Computed values

Compound & Symmetry & System & Theory & Remark & Result \\
\hline
β-Ga2O3 & C2/m & Cl on O's site, threefold (two octahedral Ga neighbors) O site, charge +1, no free-carrier scattering, 1e20 defects/cm³, averaged over directions & PBEsol (partly with r2SCAN force constants) + T-matrix and Boltzmann transport & the same calculation in r2SCAN missed its lab check on dopants that give free carriers; the defect's scattering is probably a little low & κL (300 K, defect IFC perturbation only) 15.3 W/(m·K) \\
4H-SiC & P6₃mc, #186 & Zn(Si), polytype 4H, site Si(h), charge state 0, 2 unpaired e⁻, avg. over directions & HSE06 (partly with r2SCAN force constants) + T-matrix and Boltzmann transport & the same calculation in r2SCAN missed its lab check; leaves out scattering by the defect's spin or reorientation; rough, as it's largely extrapolated to long waves; rough, as its electronic state depends on the k-points & lattice thermal conductivity (LTC) with 1 × 10^21 defects/cm^3 at T = 300 K 63.8 W/(m·K) \\
diamond cubic Si & - & Niᵢ, electrically neutral & HSE06 (partly with r2SCAN force constants) + T-matrix and Boltzmann transport & the same calculation in r2SCAN missed its lab check; rough, as an atom is too loosely held to be harmonic & lattice thermal conductivity κL (300 K, 1e17 defects/cm³) 173 W/(m·K); lattice thermal conductivity at 300 K for a defect concentration of 1 × 10¹⁸ cm⁻³ 169 W/(m·K); lattice thermal conductivity (LTC) with 1 × 10^19 defects/cm^3 at T = 300 K 146 W/(m·K); lattice thermal conductivity at 300 K for a defect concentration of 1 × 10²⁰ cm⁻³ 81.2 W/(m·K); lattice thermal conductivity (LTC) with 1 × 10^21 defects/cm^3 at T = 300 K 28.0 W/(m·K) \\
beta-Si₃N₄ & P6₃/m, #176 & As(Si), 1E20 defects/cm3 of charge -1, As shifted off its lattice site (interstitial-like, adjacent vacancy), phonon scattering by carriers not included & HSE06 (partly with r2SCAN force constants) + T-matrix and Boltzmann transport & the same calculation in r2SCAN missed its lab check on dopants that give free carriers; the defect's scattering is probably a little low; may not be converged in the phonon mesh; this method makes the pure crystal's conductivity far too high & phonon thermal conductivity normal to the c-axis at 300 K 65.1 W/(m·K); lattice thermal conductivity along the c axis at 300 K 115 W/(m·K) \\
wurtzite AlN & P6₃mc, #186 & Sr(Al), defect charge -1, conc. 1E20 cm-3, w/o free-carrier scattering, directional avg. & HSE06 (partly with r2SCAN force constants) + T-matrix and Boltzmann transport & the same calculation in r2SCAN missed its lab check on dopants that give free carriers; the defect's scattering is probably a little low & κL (300 K, defect IFC perturbation only) 142 W/(m·K) \\
diamond-cubic Ge & Fd-3m & Y on Ge's site, charge -1, Y relaxed off the site, no free-carrier scattering & HSE06 (partly with r2SCAN force constants) + T-matrix and Boltzmann transport & the same calculation in r2SCAN missed its lab check on dopants that give free carriers; rough, as it's largely extrapolated to long waves; from a small supercell, whose images affect the defect strongly; rough, as an atom is too loosely held to be harmonic & lattice thermal conductivity (LTC) with 1 × 10^21 defects/cm^3 at T = 300 K 7.49 W/(m·K) \\
rhombohedral ZnInGaO₄ & R3m, #160 & Y(Zn), ordered structure, +1 charge state, defect concentration 1×10²⁰ cm⁻³, electron-phonon scattering neglected & r2SCAN + T-matrix and Boltzmann transport & this method missed its lab check on dopants that give free carriers; the defect's scattering is probably a little low; the real, disordered material conducts heat much less well & phonon thermal conductivity normal to the c-axis at 300 K 22.0 W/(m·K); lattice thermal conductivity along the c axis at 300 K 16.7 W/(m·K) \\
cubic BAs & F4̄3m, #216 & Ni(B), charge state -1, 2 unpaired electrons, free-carrier scattering neglected, defect concentration 1 × 10²⁰ cm⁻³ & r2SCAN + T-matrix and Boltzmann transport & this method missed its lab check on dopants that give free carriers; leaves out scattering by the defect's spin or reorientation & phonon thermal conductivity at 300 K with the defect's mass mismatch but unchanged force constants 304 W/(m·K); κL (300 K, defect IFC perturbation only) 100 W/(m·K) \\
wurtzite BeO & - & Zn(Be), defect charge -2, conc. 1E20 cm-3, w/o free-carrier scattering, directional avg. & HSE06 (partly with r2SCAN force constants) + T-matrix and Boltzmann transport & the same calculation in r2SCAN missed its lab check on dopants that give free carriers & phonon thermal conductivity at 300 K with the defect's mass mismatch but unchanged force constants 200 W/(m·K) \\
cubic diamond (C) & - & Ru(C), uncharged defects, concentration 1×10^20 cm^-3 & r2SCAN + T-matrix and Boltzmann transport & this method missed its lab check & phonon thermal conductivity at 300 K with the defect's mass mismatch but unchanged force constants 546 W/(m·K); κL (300 K, defect IFC perturbation only) 1010 W/(m·K) \\
wurtzite ZnO & - & Bi(Zn), q = +1, n_def = 1 × 10²⁰ cm⁻³, no scattering by free carriers & r2SCAN + T-matrix and Boltzmann transport & this method missed its lab check on dopants that give free carriers; the defect's scattering is probably a little low & phonon thermal conductivity normal to the c-axis at 300 K 22.4 W/(m·K); lattice thermal conductivity along the c axis at 300 K 25.9 W/(m·K) \\
c-BN & - & As(B), q = +1, S = 1/2, n_def = 1 × 10²⁰ cm⁻³, no scattering by free electrons or holes & r2SCAN + T-matrix and Boltzmann transport & this method missed its lab check on dopants that give free carriers; leaves out scattering by the defect's spin or reorientation & phonon thermal conductivity at 300 K with the defect's mass mismatch but unchanged force constants 353 W/(m·K) \\
monoclinic HfO2 & P21/c & Na on Hf's site, charge -3, no free-carrier scattering, 1e20 defects/cm³, averaged over directions & PBEsol (partly with r2SCAN force constants) + T-matrix and Boltzmann transport & the same calculation in r2SCAN missed its lab check on dopants that give free carriers; the defect's scattering is probably a little low; the host's anharmonic force constants fit less well than usual & κL (300 K, defect IFC perturbation only) 9.48 W/(m·K) \\
zinc-blende BP & F-43m & Zr on B's site, charge +1, Zr relaxed off the site, no free-carrier scattering & r2SCAN + T-matrix and Boltzmann transport & this method missed its lab check on dopants that give free carriers & lattice thermal conductivity κL (300 K, 1e17 defects/cm³) 465 W/(m·K); lattice thermal conductivity at 300 K for a defect concentration of 1 × 10¹⁸ cm⁻³ 422 W/(m·K); lattice thermal conductivity (LTC) with 1 × 10^19 defects/cm^3 at T = 300 K 291 W/(m·K); lattice thermal conductivity at 300 K for a defect concentration of 1 × 10²⁰ cm⁻³ 121 W/(m·K) \\
cubic GaAs & - & F(As), 1×10²⁰ cm⁻³ neutral defects, fluorine relaxed off-site into a vacancy–interstitial-like configuration & PBEsol (partly with r2SCAN force constants) + T-matrix and Boltzmann transport & the same calculation in r2SCAN missed its lab check & phonon thermal conductivity at 300 K with the defect's mass mismatch but unchanged force constants 31.9 W/(m·K); κL (300 K, defect IFC perturbation only) 15.6 W/(m·K) \\
zincblende GaP & F4̄3m, #216 & Sn(Ga), q = +1, n_def = 1 × 10²⁰ cm⁻³, no scattering by free carriers & r2SCAN + T-matrix and Boltzmann transport & this method missed its lab check on dopants that give free carriers & phonon thermal conductivity at 300 K with the defect's mass mismatch but unchanged force constants 59.0 W/(m·K) \\
zincblende InAs & - & Li(In), q = -2, n_def = 1 × 10²⁰ cm⁻³, no scattering by free carriers & HSE06 (partly with r2SCAN force constants) + T-matrix and Boltzmann transport & the same calculation in r2SCAN missed its lab check on dopants that give free carriers; the defect's scattering is probably a little low; the change in the bonds probably reaches beyond the atoms calculated & LTC at 300 K with a 20 nm boundary MFP 2.58 W/(m·K); LTC at 300 K with a 100 nm boundary MFP 4.81 W/(m·K); LTC at 300 K with a 1000 nm boundary MFP 8.82 W/(m·K) \\
alpha-Al₂O₃ & R3̄c, #167 & Pb(Al), defect charge +1, conc. 1E20 cm-3, w/o free-carrier scattering, directional avg. & HSE06 (partly with r2SCAN force constants) + T-matrix and Boltzmann transport & the same calculation in r2SCAN missed its lab check on dopants that give free carriers; may not be converged in the phonon mesh & phonon thermal conductivity at 300 K with the defect's mass mismatch but unchanged force constants 26.2 W/(m·K) \\
cubic MgO & Fm3̄m, #225 & Au(Mg), charge state +1, 2 unpaired electrons, free-carrier scattering neglected, defect concentration 1 × 10²⁰ cm⁻³ & HSE06 (partly with r2SCAN force constants) + T-matrix and Boltzmann transport & the same calculation in r2SCAN missed its lab check on dopants that give free carriers; the defect's scattering is probably a little low; leaves out scattering by the defect's spin or reorientation & κL (300 K, defect IFC perturbation only) 50.0 W/(m·K) \\
c-In₂O₃ & - & Cu(In), In position of site symmetry S₆, defect charge +2, defect density 1E20/cm³, electron-phonon scattering not included & r2SCAN + T-matrix and Boltzmann transport & this method missed its lab check on dopants that give free carriers; the defect's scattering is probably a little low; sensitive to a small gap between the defect's levels & κL (300 K, defect IFC perturbation only) 12.2 W/(m·K) \\
rutile SnO₂ & - & Mg(Sn), defect charge -2, conc. 1E20 cm-3, w/o free-carrier scattering, directional avg. & r2SCAN + T-matrix and Boltzmann transport & this method missed its lab check on dopants that give free carriers; the defect's scattering is probably a little low & LTC at 300 K with a 20 nm boundary MFP 10.3 W/(m·K); LTC at 300 K with a 100 nm boundary MFP 18.8 W/(m·K); LTC at 300 K with a 1000 nm boundary MFP 29.4 W/(m·K) \\
cubic AlAs & - & Mgᵢ, q = +2, n_def = 1 × 10²⁰ cm⁻³, no scattering by free carriers & r2SCAN + T-matrix and Boltzmann transport & this method missed its lab check on dopants that give free carriers; the defect's scattering is probably a little low & LTC at 300 K with a 20 nm boundary MFP 6.77 W/(m·K); LTC at 300 K with a 100 nm boundary MFP 15.4 W/(m·K); LTC at 300 K with a 1000 nm boundary MFP 33.4 W/(m·K) \\
ZB InP & - & C(P), q = -1, n_def = 1 × 10²⁰ cm⁻³, no scattering by free carriers & r2SCAN + T-matrix and Boltzmann transport & this method missed its lab check on dopants that give free carriers; the defect's scattering is probably a little low & LTC at 300 K with a 20 nm boundary MFP 4.09 W/(m·K); LTC at 300 K with a 100 nm boundary MFP 10.0 W/(m·K); LTC at 300 K with a 1000 nm boundary MFP 23.5 W/(m·K) \\
zincblende AlP & - & Cuᵢ, q = +1, n_def = 1 × 10²⁰ cm⁻³, no scattering by free carriers & HSE06 (partly with r2SCAN force constants) + T-matrix and Boltzmann transport & the same calculation in r2SCAN missed its lab check on dopants that give free carriers; the defect's scattering is probably a little low & κ_lat at 300 K with defect-induced IFC changes alone (defect mass set to zero) 84.1 W/(m·K) \\